First-principles data

compound & symmetry & method & result \\
\hline
Y₂Ni₂O₇ & Fd-3m, No. 227 & r²SCAN+U & mean phonon frequency (Y) 186 cm-1; mean phonon frequency (Ni) 334 cm-1; mean phonon frequency (O) 465 cm-1 \\
LaCoSi & P4/nmm, No. 129 & r²SCAN+rVV10 & mean phonon frequency (La) 113 cm-1; mean phonon frequency (Co) 202 cm-1; mean phonon frequency (Si) 308 cm-1 \\
Y₁₀Mn₁₃C₁₈ & I-43m, No. 217 & r²SCAN & mean phonon frequency (Y) 176 cm-1; mean phonon frequency (Mn) 258 cm-1; mean phonon frequency (C) 546 cm-1 \\
ZnBeSi2N4 & I-4 & r²SCAN & mean phonon frequency (Zn) 215 cm-1; mean phonon frequency (Be) 546 cm-1; mean phonon frequency (Si) 533 cm-1; mean phonon frequency (N) 660 cm-1 \\